Compound; Space group; Case; Functional; Remark; Result
PdRu4Ti5; P4/mmm; neutral vacancy on the titanium sublattice (site 2 of 3), 40-atom cell, chemical potentials of the pure elements; MACE-MPA-0 (machine-learned potential); -; defect formation energy 3.2 eV
CCaO3-IIIb (001); -; 12.4 Å thick layer; HISS; -; ionization potential 7.8 eV
MoS2TaTe2; Pm; sheet, N = 3 layers; HSE03; -; calculated band gap 0.0 eV
Pb3S4Sr; Cmmm; -; HSE; -; "calculated widest gap near the Fermi level 1.253 eV; calculated gap between filled and empty levels 1.253 eV"
scheelite O4ScV; -; platinum-for-vanadium substitution, 1 out of 4; optB88-vdW; -; "net spin moment of the cell 0.999 μB; largest spin moment on one atom 0.365 μB"
Al4CoRu5TiW; Pmm2; -; r²SCAN; -; "density of states within about 0.4 eV of the Fermi level 0.338 states/eV per atom; spin polarisation near the Fermi level -8.08 %; largest spin moment on one atom 0.585 μB; energy of mixing from TiWRu6Al4 and TiWCo6Al4 in the Pmmm structure 2.396 meV/atom"
CsNaPo; P4/nmm; -; TASK; -; hole mass (harmonic mean over directions) 1.063 m_e
InN2Zr4; Cmcm; zinc-for-indium substitution, 1 out of 4; HSE; -; substitution energy -0.2 eV
AlAuNiZr (10-10); P-3m1; 14.7 Å thick layer; GGA-PBEsol; -; density of states within about 0.2 eV of the Fermi level 0.641 states/eV per atom
β-Cl3CrRb (100); -; 12.0 Å thick layer; r²SCAN; not the ground state; ionization potential 3.8 eV
AlCTa2 MAX phase; P6_3/mmc; iridium-for-tantalum substitution, 1 out of 16; r2SCAN+rVV10; -; substitution energy 2.2 eV
AsCrSe (001); P2_13; 9.0 Å thick layer; MACE-MPA-0 (machine-learned potential); -; surface energy 0.6 J/m²